DFT results

According to r²SCAN+SOC, the hexagonal LaHfAu2Ga2(11-20) surface (P-6m2, #187) (4.4 Å thick layer) has a density of electronic states g(E) within roughly 0.2 eV on either side of the Fermi level of 1.074 states/eV per atom.

According to DD-r²SCANH, a neutral Se vacancy in AsSeCl (C2/m) (36-atom cell) has a calculated largest gap near EF of 1.964 eV and a calculated E_gap (HOMO-LUMO) of 1.964 eV.

According to r2SCAN, a substitutional silicon impurity at the antimony site (SiSb) in hexagonal Au2Sb (P63/mmc, #194) (1/8 substitution) has an energy of substitution of 0.37 eV.

At the mBEEF level, a substitutional tungsten impurity at the tantalum site (WTa) (15-fold site) in rhombohedral Ta7Ir6 (R-3m, #166) (1/28 substitution) shows a density of electronic states g(E) within roughly 0.4 eV on either side of the Fermi level of 0.784 states/eV per atom.

According to SevenNet-0 (machine-learned potential), the neutral platinum vacancy (VPt) (site 2 of 3) in tetragonal La2Pt4AlGe3 (P-4m2, #115) (30 atoms per supercell, pure elements as reference) has a ΔEf of 1.11 eV.

At the MS2 level, Mo (Im-3m) shows a density of electronic states g(E) within roughly 0.4 eV on either side of the Fermi level of 0.649 states/eV per atom.

According to r2SCAN, the neutral niobium vacancy (VNb) in cubic NbCr (Pm-3m, #221) (32 atoms per supercell) has a density of electronic states g(E) within roughly 0.4 eV on either side of the Fermi level of 1.101 states/eV per atom.

According to PBEsol, the tetragonal Y4RuNi3(110) surface (P4/mmm, #123) (4.7 Å thick layer) has a calculated energy band gap of 0.00 eV.

At the r2SCAN level, a substitutional germanium impurity at the silicon site (GeSi) (site 2 of 3) in hexagonal YFe6Si6 (P6/mmm, #191) (1/18 substitution) shows an energy of substitution of 0.43 eV.

According to HSE06, tetragonal Mg9In2Sn (P4/mmm, #123) has a density of electronic states g(E) within roughly 0.4 eV on either side of the Fermi level of 0.335 states/eV per atom.

At the HISS+SOC level, monoclinic CsAgTeS3 (P21/c, #14) shows a calculated smallest valence-to-conduction band gap at the same k-point of 2.976 eV.

At the r2SCAN level, cubic Y2ZnAl (Fm-3m, #225) shows a formation energy per atom of -0.45 eV/atom.

According to r2SCAN, Mg3Rh2Zn4 (C2/m) has a minimum atomic pair distance r_min of 2.635 Å.

According to OFR2, the neutral hafnium vacancy (VHf) (site 2 of 3) in monoclinic YHf5N6 (C2/m, #12) (36 atoms per supercell, pure elements as reference) (remark: doubtful: it includes the strain energy of another functional's geometry) has a ΔEf of 1.93 eV.

According to optB88-vdW, a substitutional silicon impurity at the arsenic site (SiAs) in rhombohedral Li4SrAs2 (R-3m, #166) (1/14 substitution) has a calculated largest gap near EF of 0.762 eV and a calculated E_gap (HOMO-LUMO) of 0.000 eV.

At the vdW-DF2 level, a two-dimensional (2D) nanosheet of monoclinic HfTeSe4 (P2/m, #10) (3 ML) (remark: doubtful) shows a harmonic mean of the directional hole effective masses of 0.264 m0.